Calculated properties

[PBEsol] Si: the Si(001) surface with 3 Ge and 2 H added, and 1 Si removed, structure 754a42: energy from the start = -0.02 eV